Computed values

- Mn3ZnS2Te2 [Pm, monoclinic], +1.2% shear strain between [001] and [010]: HSE06 mean distance to the nearest neighbour 2.481 Å, shortest distance from Te to its first shell of neighbours 2.617 Å, longest distance from Te to its first shell of neighbours 2.777 Å
- Hf4CB3 [Pm-3m, cubic]: r2SCAN resistivity at 300 K 8 μΩ cm
- ordered Cd0.5Zn0.5S0.75Te0.25 [R3m, rhombohedral]: PBEsol bulk modulus 59 GPa
- Cs2AlH5 [P4/mmm, tetragonal]: HSE12 computed smallest direct gap 3.993 eV